First-principles data

## Ni lattice diffusion in bcc W
RPBE results
remark: the same calculation in r2SCAN missed its lab check
activation energy for migration of the Ni–vacancy pair on W sites: 1.56 eV
migration barrier of the Ni interstitial or interstitialcy: 0.09 eV